- V9MoW [Cm], at p = 1.5 GPa: r2SCAN meta-GGA a-axis length 12.46 Å, lattice constant b 4.279 Å, c lattice constant 6.510 Å, crystal density 8.171 g/cm³, average distance from each atom to its closest neighbor 2.549 Å, min. W–1NN distance 2.539 Å